Intact adsorbed MeOH on bare (110) face of In0.5Ga0.5As (surface coverage 0.69 nm⁻²) was studied in r²SCAN on r²SCAN+rVV10 geometries (remark: the alloy is an ordered stand-in), where its vacuum level with the adsorbate relative to that of the adsorbate-free surface equals -0.41 eV.
Reacted InMe3 (split into CH3In (on C and Si), CH3 (on Si) and CH3 (on C)) on bare 4H-SiC(11-20) (coverage 0.93 per nm²) was studied in r²SCAN on r²SCAN+rVV10 geometries (remark: other products may be lower), where its vacuum level with the adsorbate relative to that of the adsorbate-free surface equals -0.62 eV.
Within r²SCAN on r²SCAN+rVV10 geometries, intact adsorbed RuCp2 on bare (10-10)-oriented β-Si3N4 surface (surface coverage 0.76 nm⁻²) is found to have a vacuum level with the adsorbate relative to that of the adsorbate-free surface of -2.34 eV.
Intact adsorbed SiMe3(OMe) on fluorinated (-111) surface of monoclinic HfO2 with 18.3 F atoms per nm² (surface coverage 0.76 nm⁻²) was studied in r²SCAN on r²SCAN+rVV10 geometries (remark: the surface is metastable, as it has a lower form; a bond of the surface opens), where its vacuum level with the adsorbate relative to that of the adsorbate-free surface equals -1.73 eV.
Within r²SCAN on r²SCAN+rVV10 geometries, reacted CO (turned into C2H3O (with CH3 from the slab, on Si)) on amorphous SiO2 with 2.1 OSiMe3 and 2.1 OH per nm² (coverage 0.69 per nm²) (remark: one small patch, and a learned potential made the glass; the surface is metastable, as it has a lower form; other products may be lower) is found to have a vacuum level with the adsorbate relative to that of the adsorbate-free surface of 0.42 eV.
Within r²SCAN on r²SCAN+rVV10 geometries, intact adsorbed iPrOH on bare (110) face of GaAs (surface coverage 0.74 nm⁻²) is found to have a vacuum level with the adsorbate relative to that of the adsorbate-free surface of -0.68 eV.
Within r²SCAN on r²SCAN+rVV10 geometries, intact adsorbed acetic acid on amorphous Ta2O5 with 4.7 OH groups/nm² (surface coverage 0.79 nm⁻²) (remark: one small patch, and a learned potential made the glass; the surface is metastable, as it has a lower form; at best metastable, as a reacted form is lower) is found to have a vacuum level with the adsorbate relative to that of the adsorbate-free surface of -0.19 eV.
Within r²SCAN on r²SCAN+rVV10 geometries, intact adsorbed O3 on p(2×2) asymmetric-dimer reconstruction of clean Ge(100) (surface coverage 0.78 nm⁻²) (remark: at best metastable, as a reacted form is lower) is found to have a vacuum level with the adsorbate relative to that of the adsorbate-free surface of 0.60 eV.
The adsorbed product of the step O-H* + Ti(OiPr)4 → O-Ti(OiPr)3* + iPrOH on hydroxylated (001) surface of monoclinic ZrO2 with 7.5 bridging OH groups per nm² (surface coverage 0.93 nm⁻²) was studied in r²SCAN on r²SCAN+rVV10 geometries (remark: the product may have lower forms), where its vacuum level with the adsorbate relative to that of the adsorbate-free surface equals -0.68 eV.
Within r²SCAN on r²SCAN+rVV10 geometries, the adsorbed product of the step O-H* + Ti(NEt2)4 → O-Ti(NEt2)3* + HNEt2 on hydroxylated anatase TiO2(001), with 4.7 terminal OH per nm² (coverage 0.78 per nm²) (remark: the real surface's full reconstruction is left out; the product may have lower forms) is found to have a vacuum level with the adsorbate relative to that of the adsorbate-free surface of -0.64 eV.
Within r²SCAN on r²SCAN+rVV10 geometries, intact adsorbed SiMe3Cl on bare h-La2O3(0001) (surface coverage 0.83 nm⁻²) (remark: at best metastable, as a reacted form is lower) is found to have a vacuum level with the adsorbate relative to that of the adsorbate-free surface of -0.38 eV.
The adsorbed product of the step Si-H* + TiCl4 → Si-TiCl3* + HCl on Si0.5Ge0.5(100)-(2×1):H with one H per dimer atom (surface coverage 0.82 nm⁻²) was studied in r²SCAN on r²SCAN+rVV10 geometries (remark: one random arrangement of the alloy; the product may have lower forms), where its vacuum level with the adsorbate relative to that of the adsorbate-free surface equals 0.25 eV.
The adsorbed product of the step O-SnMe(NMe2)2* + H2O → O-SnMe(NMe2)(OH)* + HNMe2 (earlier: SnMe(NMe2)3 binds at O-H and loses NMe2 as HNMe2) on ZnO(0001) (wurtzite, hydroxylated, 5.6 bridging OH/nm²) (surface coverage 0.92 nm⁻²) was studied in r²SCAN on r²SCAN+rVV10 geometries (remark: the slab has an unscreened polarization field; the product may have lower forms), where its vacuum level with the adsorbate relative to that of the adsorbate-free surface equals 0.79 eV.
Within r²SCAN on r²SCAN+rVV10 geometries, reacted MoO2Cl2 (split into ClMoO2 (on Si) and Cl (on Si)) on p(2×2) asymmetric-dimer reconstruction of clean Si(100) (surface coverage 0.85 nm⁻²) (remark: other products may be lower) is found to have a vacuum level with the adsorbate relative to that of the adsorbate-free surface of 0.19 eV.
Within r²SCAN on r²SCAN+rVV10 geometries, the adsorbed product of the step O-H* + Si2Cl6 → O-Si(SiCl3)Cl2* + HCl (SiCl3 = trichlorosilyl) on amorphous Al2O3 with 7.2 OH per nm² (coverage 0.90 per nm²) (remark: one small patch, and a learned potential made the glass; the surface is metastable, as it has a lower form; the product may have lower forms) is found to have a vacuum level with the adsorbate relative to that of the adsorbate-free surface of 0.36 eV.